{"compound": "bare (001) surface of the monoclinic polymorph of ZrO2", "system": "ordered monolayer of the phosphonic acid C6H7O3P (R-PO(OH)2 → RPO3H* + H*, R = phenyl, H* on a surface anion), 2.48 × 10¹⁴ molecules/cm², 2 per cell", "method": "rev-vdW-DF2", "remark": "protons moved, so the layer isn't quite the equation's product; includes a rearrangement of the surface", "average number of bonds between adsorbate and surface, Nb [per molecule]": 4, "mean d(O_mol–Zr_surf) [Å]": 2.27}